{"compound": "ZrTiSeS3O2", "system": "sheet, +2% biaxial strain in its plane", "method": "hybrid DFT (HSE06)", "computed direct gap E_g,dir [eV]": 1.877}
{"compound": "triclinic Ca2H4MgO10Sb2", "space_group": "P-1", "system": "at the lattice parameters of Ca2MgH4P2O10", "method": "HSE06@PBE", "computed direct gap E_g,dir [eV]": 4.540}
{"compound": "monoclinic Ga2InN3", "space_group": "Cm", "system": "+2% biaxial (100) strain at constant perpendicular cell length", "method": "PBE0@PBE", "computed direct gap E_g,dir [eV]": 1.904}
{"compound": "chalcopyrite AgGaSe2", "space_group": "I-42d", "system": "at 1.5 GPa", "method": "DFT (r2SCAN)", "computed direct gap E_g,dir [eV]": 0.773, "measured": "AgGaSe2 (chalcopyrite, I-42d) at ambient pressure: band gap 1.83 eV (300 K)"}
{"compound": "monoclinic GeO4Si", "space_group": "Cc", "system": "under biaxial strain of +1.6% in the (001) plane", "method": "DFT (PBEsol)", "computed direct gap E_g,dir [eV]": 4.079}
{"compound": "monoclinic HfO4Zr", "space_group": "Pc", "system": "under biaxial strain of +0.5% in the (001) plane", "method": "DFT (PBE)", "computed direct gap E_g,dir [eV]": 4.271}
{"compound": "cubic P4TlY3Zn", "space_group": "P-43m", "method": "HSE06@PBE", "computed direct gap E_g,dir [eV]": 2.284}
{"compound": "HfSnS2Se2", "system": "sheet, +3% biaxial strain in its plane", "method": "hybrid DFT (HSE06)", "computed direct gap E_g,dir [eV]": 0.798}
{"compound": "monoclinic GeO8Si3", "space_group": "C2", "system": "-1.2% strain applied along the [010] axis", "method": "AM05", "computed direct gap E_g,dir [eV]": 4.531}
{"compound": "trigonal Br2InK", "space_group": "P-3m1", "method": "LAK", "computed direct gap E_g,dir [eV]": 3.158}
{"compound": "HfSi3O8", "space_group": "C2/m", "method": "AM05", "computed direct gap E_g,dir [eV]": 3.291}
{"compound": "In2AsP", "space_group": "P-4m2", "method": "hybrid DFT (HSE06)", "computed direct gap E_g,dir [eV]": 0.648}
{"compound": "monoclinic AlGa2LuO6", "space_group": "Cm", "method": "PBEsol0", "computed direct gap E_g,dir [eV]": 5.025}
{"compound": "trigonal CdS2Se2Zn3", "space_group": "P3m1", "system": "under biaxial strain of -3.6% in the (0001) plane", "method": "GW (G₀W₀@PBE)", "computed direct gap E_g,dir [eV]": 1.263}
{"compound": "Sr2TiSnO6", "space_group": "I4/m", "method": "hybrid DFT (HSE06)", "computed direct gap E_g,dir [eV]": 4.545}
{"compound": "ilmenite-type LiO3Ta", "method": "DFT (LDA)", "computed direct gap E_g,dir [eV]": 4.388, "measured": "LiO3Ta (R3c): smallest direct gap 4.9 eV (298 K)"}